Simulation summary

bare RuO₂(110) surface, ordered monolayer of the thiol C12H26S (R-SH → RS* + H*, R = dodecyl, H* on a surface anion), 5.1 × 10¹⁴ molecules/cm², 2 per cell / BEEF-vdW on rev-vdW-DF2 geometries (remark: not checked against measurements; r2SCAN+rVV10's magnetism here may be an artefact) / φ (uncoated substrate) 5.78 eV